Simulation summary

the gas-phase ion-pair formation e⁻ + NbF4(OtBu) → NbF4⁻ + OtBu⁺ (rearranged) + e⁻ was studied in r2SCAN-D4//ωB97X-D3(BJ) (remark: not checked against measurements), where its minimum energy thermochemically required for the reaction at 0 K equals 8.74 eV.
Within r2SCAN-D4//ωB97X-D3(BJ), the gas-phase oxidative addition RuCl2(CO)2 + HI → RuHCl2I(CO)2 (remark: the same calculation in ωB97M-V missed its lab check on transition metals' reaction enthalpies) is found to have a 298 K reaction enthalpy of 17.6 kJ/mol.